Calculated properties

post-reaction complex of the ligand exchange SiCl3CH3 + Al(CH3)3 → SiCl2(CH3)2 + Al(CH3)2Cl in the gas phase, multiplicity = 1
functional: ωB97X-D3(BJ)
entropy difference ΔS vs. free reactants (298 K, 1 bar): -161.3 J/(mol K)
bond length d_Cl–Al of the additional bond between the two reacting species: 2.54 Å
Cl-Al MBO (additional reactant–reactant bond): 0.35
Hirshfeld group charge Q of the atoms originating from the first reactant: -0.01 e